Simulation summary

Calculations on Y5ScSiSe3S2 (space group Cm) with DFT (PBEsol) yield a N(E) within ~0.4 eV of E_F of 0.387 states/eV per atom.
With DFT (PBEsol), we obtain for a Cu_Cr center (12-fold site) in A15 elemental chromium (1 in 32) a N(E) within ~0.4 eV of E_F of 0.870 states/eV per atom.